Computed values

Task: estimate the r2SCAN+rVV10 result for the band of the Si-O stretch of OH bonded to Si (mixed with the motion of the slab's own bonds; 2 modes per cell) at the reacting site before the step O-HfI3* + H2S → O-HfI2(SH)* + HI (earlier: HfI4 binds at O-H and loses I as HI) on hydroxylated (101) face of α-cristobalite SiO2 with 4.9 OH nm⁻² present as single silanols (slab model with a cell area of 1.6 nm²) (remark: not checked against measurements).
Answer: IIR per cell (E ⊥ surface) 21 km/mol